r2SCAN+rVV10 run on AlGa3N4(010) [wurtzite (11-20)]/trigonal GeO2(10-10) interface finished: shortest distance across the interface = 1.75 Å
r2SCAN+rVV10 run on P41212 TeO2(101) on Fm-3m ZrN(100) (remark: an idealized interface; this method failed its lab check) finished: inverse areal capacitance of the interface with ions free to relax = -0.5 m²/F, ΔEOT (relaxed ions) = -0.2 Å